DFT results

Formula; Space group; Case; Method; Remark; Quadrupole coupling eQVzz/h of ¹¹⁵In [MHz]; Net spin on the atom (in its Voronoi cell) [electrons]
bixbyite In2O3; Ia-3; Li on In's site, charge -1, spin 1/2, on the In site with 6 O at a mean 2.19 Å, about C1 symmetry, nucleus: In with 6 O at 2.11 to 2.20 Å, 2.17 Å from the atom with the most spin; DD-PBE0 on HSE06 geometries; this charge is never the stable one; -157; -0.009